Crystal & Symmetry & Case & Functional & Remark & Result \\
\hline
YSc2In3N6 & Pmmm & - & TM & - & theoretical widest gap near the Fermi level 0.297 eV; theoretical gap between filled and empty levels 0.297 eV \\
Pd$_5$Au$_4$Ag$_2$ & P$\bar{1}$, no. 2 & (100) face, thickness t = 4.8 Å & DFT (LDA) & doubtful & density of states within about 0.2 eV of the Fermi level 0.774 states/eV per atom \\
NiAu$_2$ & C2/m, no. 12 & (001) face, thickness t = 13.4 Å & hybrid DFT (HSE06) & doubtful: it includes the strain energy of another functional's geometry & surface energy 0.85 J/m² \\
rhombohedral perovskite KNbO$_3$ & - & - & hybrid DFT (HSE06) & - & theoretical widest gap near the Fermi level 3.688 eV; theoretical gap between filled and empty levels 3.688 eV \\